r2SCAN+rVV10 predicts that CH₅ClN₆ in #14 has an electrons per atom (filled shells, Cl 3p) of 5.7 and a band centre from the valence band top (filled shells, Cl 3p) of -0.76 eV.
r2SCAN meta-GGA predicts that Nb₃MoGa₂C₂ in #156 has a mean interband ε2 from 800 to 2500 nm of 31.
r2SCAN meta-GGA predicts that Ba₂Au₄GeSi₃ in #115 has a volume of 21.7 Å³ per atom.
r2SCAN meta-GGA gives La₁₀Ge₄N₃ in #139 a states at the Fermi level per eV per atom of its element (La 5d) of 0.75, a states at the Fermi level per eV per atom of its element (La 4f) of 0.12, a states at the Fermi level per eV per atom of its element (Ge 4s) of 0.010, a states at the Fermi level per eV per atom of its element (Ge 4p) of 0.21 and a states at the Fermi level per eV per atom of its element (N 2p) of 0.062.